Computed values

| formula | symmetry | case | theory | remark | result |
|---|---|---|---|---|---|
| the reaction MoCl5* + AlH2* → MoCl4* + AlH2Cl* on Mo(110) | - | - | rev-vdW-DF2 | this method puts whole depositions too far uphill | reaction energy (each species adsorbed separately) -1.14 eV |
| La substituting for Hf paired with an O vacancy at the 180° domain wall on (010) in polar orthorhombic (Pca2₁) HfO$_{2}$ | - | sign change of the tetragonal order parameter at a locally Pbca wall, polar sheets in register, charge +1 defect at (x, y, z) = (0, 0, 0) and (0.25, -0.25, 0.25) of the nonpolar parent cell, 3-fold O site, one such defect every 53 Å² of wall | LDA on r2SCAN+rVV10 geometries | not checked against measurements; the defect's form is only metastable; uncorrected for its images' field, which can attract the wall | binding energy to the wall (positive if they attract) 0.065 eV; size of its energy difference between the two domains 0.000 eV |
| amorphous oxide of In and Zn in the atomic ratio 1:5 | - | O atom (bonded to 1 In and 3 Zn; 3.50 Å from the defect) at an O vacancy holding one H (charge -1; as H on metal; the missing O was bonded to 3 In; nearest metals In at 2.1 Å, In at 2.1 Å, In at 2.3 Å, In at 3.5 Å and Zn at 3.5 Å) | r2SCAN | such values missed their lab check; a learned potential made the glass; it may ionize in a larger cell; metals trap two of the electrons, and in HSE06 such forms are almost never as stable as charge +1 | quadrupole coupling C_Q of ¹⁷O 2.76 MHz; field-gradient asymmetry η 0.61 |
| gaseous SiH3SiH | - | name: silylsilylene | ωB97X-D3(BJ) | - | Si-H distance (center to ligand) 1.520 Å; Si-Si distance 2.366 Å; H-Si-Si angle (at the central atom) 88 degrees |
| monoclinic HfO2 | P21/c | F on O's site next to interstitial H, on the O site with 3 Hf neighbours at a mean 2.08 Å, net spin 0 μB at charge 0 and 1 μB at charge -1 | HISS | one charge is never the lowest (negative U); the host also self-traps holes; such values missed their lab check | vertical emission energy if radiative (hole capture at charge -1) 5.28 eV |
| gas-phase reaction SnEt4 + NH3 → SnEt3(NH2) + C2H6 | - | - | PBE0-D3(BJ) | not checked against measurements; the barrier from the reactants' complex may be much higher | activation enthalpy at 298 K (one step, from separated reactants) 158.4 kJ/mol; activation entropy at 298 K and 1 bar (one step, from separated reactants) -145 J/(mol K) |
| a-InGaZnO$_{4}$ obtained at a quenching rate of 270 K ps⁻¹ | - | Ga atom (bonded to 5 O; 2.47 Å from the defect) at interstitial H (charge -1; as a hydroxyl; nearest metals Ga at 2.5 Å, Ga at 2.6 Å, Zn at 2.6 Å, Ga at 2.8 Å and Zn at 2.9 Å) | HSE06 on r2SCAN geometries | such values missed their lab check; a learned potential made the glass; it may ionize in a larger cell; metals trap two of the electrons, and in HSE06 such forms are almost never as stable as charge +1 | quadrupole coupling C_Q of ⁷¹Ga -16.1 MHz |
| B3 aluminum antimonide | - | zinc replacing aluminum | DD-RSH-CAM | - | distance from the Zn atom to its nearest neighbour, Sb (charge 0) 2.64 Å; displacement of the Zn atom from the lattice site (charge 0) 0.01 Å; distance from the Zn atom to its nearest neighbour, Sb (charge -1) 2.65 Å; displacement of the Zn atom from the lattice site (charge -1) 0.01 Å |
| individual Mo atom on a free-standing 1H-MoTe$_{2}$ monolayer in which O occupies one Te site of the upper Te plane | - | landing site for approach from below | r2SCAN+rVV10 | this method missed its lab check | height above the sheet's mid-plane -3.94 Å |
| fivefold-coordinated site on GaF$_{3}$(01$\bar{1}$2) | - | reaction Ga(hfac)2* + F* + Hhfac(g) → Ga(hfac)3* + HF(g) at a top Ga atom (originally bonded to 5 F), surface area of 2.01 nm² per cell | ωB97M-V//r2SCAN+rVV10 | not checked against measurements; a state may be metastable; crowded by its periodic images | reaction energy of the ligand's uptake 0.69 eV |
| native oxide of tungsten, modeled as amorphous WO$_{3}$ with 4.1 OH per nm² | - | tetraisopropoxohafnium adsorbed, 1.46 nm² supercell, gas pressure 10 Pa | transition-state theory on optB88-vdW//r2SCAN+rVV10 | not checked against measurements; one patch of a glass that a learned potential made | log10 of the equilibrium fractional coverage by the intact molecule, ignoring reactions (250 °C) 0.0 |
| silyl-transfer reaction TaCl$_{5}$ + SiH$_{2}$Cl$_{2}$ → Ta(SiHCl$_{2}$)Cl$_{4}$ + HCl in the gas phase | - | - | transition-state theory with Eckart tunneling on PW6B95-D3(BJ)//ωB97X-D3(BJ) | not checked against measurements | log10 of the rate constant in cm³ molecule⁻¹ s⁻¹ (100 °C, high-pressure limit) -34.6; log10 of the rate constant in cm³ molecule⁻¹ s⁻¹ (200 °C, high-pressure limit) -30.4; log10 of the rate constant in cm³ molecule⁻¹ s⁻¹ (300 °C, high-pressure limit) -27.5; log10 of the rate constant in cm³ molecule⁻¹ s⁻¹ (400 °C, high-pressure limit) -25.5 |
| Pd$_{5}$SnSi (palladium tin silicide) | P4/mmm | crystal structure from r2SCAN | PBEsol | - | mean Fermi velocity 7.01 ×10⁵ m/s |
| wurtzite gallium(III) nitride | - | gallium–nitrogen divacancy (V$_\text{Ga}$–V$_\text{N}$), total magnetic moment 1 μB for q = +1 and 0 μB for q = 0 | HISS | such barriers missed their lab check, and real ones can be far lower | classical capture barrier from the configuration-coordinate curves (electron capture at charge +1) 0.92 eV; Marcus capture barrier (electron capture at charge +1) 0.94 eV; Marcus capture barrier (hole capture at charge 0) 0.30 eV |
| dissociative attachment process e + SO$_{2}$(OH) → O⁻ + SO(OH) in the gas phase | - | - | ωB97M-V//ωB97X-D3(BJ) | not checked against measurements | thermochemical threshold energy at 0 K 2.24 eV |
| hydroxyl-covered hexagonal La$_{2}$O$_{3}$(0001) bearing 10.0 OH groups per square nanometer | - | O atom (in ClMoO2; bonded to Mo) of the adsorbed product of the step O-H* + MoO2Cl2 → O-MoO2Cl* + HCl, coverage 0.83 × 10¹⁴ cm⁻² | r2SCAN on r2SCAN+rVV10 geometries | one of several forms of this termination; the surface is metastable, as it has a lower form; the product may have lower forms; a little less sure, as it converged slowly | Bader charge of O (with the core hole, counting its charge) -0.54 e; adsorbate's gain of Bader electrons with the core hole (which overstates the charge transfer) 0.39 |